Simulation summary

The (112̄0) surface of ordered NiSb₀.₅As₀.₅ [P6̄m2] (film 9.4 angstroms in thickness) was studied in LDA (remark: doubtful: it includes the strain energy of another functional's geometry), where its surface formation energy equals 1.23 J/m².
The (112̄0) surface of Mg1 N2 Re1 [P6₃/mmc] (film 5.8 angstroms in thickness) was studied in MACE-MPA-0 (machine-learned potential), where its surface formation energy equals 1.21 J/m².